According to DFT-r2SCAN, PrB6 (Pm-3m) has an average atomic basin volume of praseodymium from Bader analysis of 18.8 Å^3 and an average atomic basin volume of boron from Bader analysis of 8.7 Å^3. According to DFT-r2SCAN, YSc2Sn (Cmcm) has an average atomic basin volume of yttrium from Bader analysis of 19.0 Å^3, an average atomic basin volume of scandium from Bader analysis of 19.3 Å^3 and an average atomic basin volume of tin from Bader analysis of 44.3 Å^3. At the DFT-r2SCAN level, PbCrPaO6 (P312) shows an average atomic basin volume of lead from Bader analysis of 13.6 Å^3, an average atomic basin volume of chromium from Bader analysis of 7.7 Å^3, an average atomic basin volume of protactinium from Bader analysis of 16.0 Å^3 and an average atomic basin volume of oxygen from Bader analysis of 13.2 Å^3. At the DFT-r2SCAN level, Ca6Rh2N (P21/c) shows an average atomic basin volume of calcium from Bader analysis of 16.8 Å^3, an average atomic basin volume of rhodium from Bader analysis of 52.7 Å^3 and an average atomic basin volume of nitrogen from Bader analysis of 19.6 Å^3. According to DFT-r2SCAN, NiMn2Se4 (C2/m) has an average atomic basin volume of nickel from Bader analysis of 11.3 Å^3, an average atomic basin volume of manganese from Bader analysis of 11.0 Å^3 and an average atomic basin volume of selenium from Bader analysis of 25.0 Å^3. According to DFT-r2SCAN, ThMo2Si2C (P4/mmm) has an average atomic basin volume of thorium from Bader analysis of 20.9 Å^3, an average atomic basin volume of molybdenum from Bader analysis of 14.7 Å^3, an average atomic basin volume of silicon from Bader analysis of 17.6 Å^3 and an average atomic basin volume of carbon from Bader analysis of 10.6 Å^3. At the r²SCAN+rVV10 level, (NH4)2SnF6 (P-3m1) shows an average atomic basin volume of nitrogen from Bader analysis of 14.0 Å^3, an average atomic basin volume of hydrogen from Bader analysis of 2.3 Å^3, an average atomic basin volume of tin from Bader analysis of 9.2 Å^3 and an average atomic basin volume of fluorine from Bader analysis of 14.7 Å^3. According to DFT-r2SCAN, Cu2U3S7 (P63) has an average atomic basin volume of copper from Bader analysis of 12.1 Å^3, an average atomic basin volume of uranium from Bader analysis of 19.1 Å^3 and an average atomic basin volume of sulfur from Bader analysis of 22.3 Å^3.